Computed values

HSE06 gives SrTa2V2O11 in Cm, #8 a calculated Eg (direct) of 4.22 eV.
r2SCAN+rVV10 predicts that rubidium azide in R-3m, #166 has a calculated Eg (direct) of 4.64 eV.
HSE06 gives ZnPO3I in P2_1, #4 a calculated Eg (direct) of 4.45 eV.
PBE0 predicts that Tm3ScTe6 in C2/m, #12 (remark: 4f levels left out) has a calculated Eg (direct) of 2.35 eV.